## Cu6GaGe in Pmm2
DFT (PBEsol) results
formation energy from the elements: -0.08 eV/atom

## wurtzite ZnS in P63mc, initially wurtzite
SevenNet-l3i5 (machine-learned potential) results
formation energy from the elements: -0.81 eV/atom
measured: ZnS (F-43m): formation enthalpy = -1.0674 eV/atom (298 K, more stable of two crystalline forms)

## Ti3W3C5 in Cm
optB88-vdW results
remark: doubtful: it includes the strain energy of another functional's geometry
formation energy from the elements: -0.57 eV/atom

## Mg2Zn3SeTe4 in R3m
DFT (PBE) results
formation energy from the elements: -0.64 eV/atom

## Sc2PdIn in F-43m
MACE-MPA-0 (machine-learned potential) results
formation energy from the elements: -0.48 eV/atom

## PbSiN2 in P3m1
r²SCAN+rVV10 results
formation energy from the elements: -0.27 eV/atom

## Pt2SSe3 in P3m1
DFT (PBE) results
remark: doubtful: it includes the strain energy of another functional's geometry
formation energy from the elements: -0.34 eV/atom

## AlVTe4 in I-4
PET-OMat-S (machine-learned potential) results
formation energy from the elements: -0.17 eV/atom

## RuIrSi4 in R-3m
SCAN results
remark: doubtful: it includes the strain energy of another functional's geometry
formation energy from the elements: -0.43 eV/atom

## ZnSiN2 in R-3m
PET-OMat-S (machine-learned potential) results
formation energy from the elements: -0.37 eV/atom

## L12 Ni3Fe
DFT (PBEsol) results
formation energy from the elements: -0.08 eV/atom

## Co4N in P-43m
DFT (PBEsol) results
formation energy from the elements: 0.21 eV/atom

## klockmannite CuSe in P63/mmc
PET-MAD-S 1.6 (machine-learned potential) results
formation energy from the elements: -0.18 eV/atom
measured: formation enthalpy = -39.5 kJ/mol (α, 298.15 K, direct synthesis calorimetry)

## ZrTi5N6 in C2/m
DFT (PBE) results
formation energy from the elements: -1.76 eV/atom

## TiTaCo3Al3 in R-3m
r2SCAN meta-GGA results
formation energy from the elements: -0.20 eV/atom

## rock-salt SrO in Fm-3m
DFT-LDA results
formation energy from the elements: -3.12 eV/atom
measured: formation enthalpy = -592 kJ/mol, or -3.068 eV/atom (NaCl type, 298 K)

## HfGeSiN4 in Pm
DFT (PBE) results
remark: doubtful: it includes the strain energy of another functional's geometry
formation energy from the elements: -0.63 eV/atom

## Be3CdO4 in I-42m
DFT (PBE) results
formation energy from the elements: -2.09 eV/atom

## MgAg2SnS4 in I-4
DFT (PBEsol) results
formation energy from the elements: -0.55 eV/atom

## Pb2HfTiS6 in Pmm2
DFT-LDA results
remark: doubtful: it includes the strain energy of another functional's geometry
formation energy from the elements: -1.07 eV/atom

## TiAgCu2 in Fm-3m
DFT (PBE) results
formation energy from the elements: 0.01 eV/atom

## BiSbSe3 in Cm
r2SCAN meta-GGA results
remark: doubtful: it includes the strain energy of another functional's geometry
formation energy from the elements: -0.29 eV/atom

## Sn2GeSi in Pmm2
r²SCAN+D3(BJ) results
formation energy from the elements: 0.13 eV/atom

## Li2Au3F6 in C2/m
SevenNet-l3i5 (machine-learned potential) results
formation energy from the elements: -1.42 eV/atom